First-principles data

MgZnO₂ (space group P3m1) by PBE → relative total energy (Cm phase taken as zero) -0.42 meV/atom
3C-SiC (space group F-43m) by GFN1-xTB (tight binding) → relative total energy (Cm phase taken as zero) -175.4 meV/atom
wurtzite SiGe (space group P6₃mc) by MS2 (remark: doubtful: it includes the strain energy of another functional's geometry) → relative total energy (Cm phase taken as zero) 31.32 meV/atom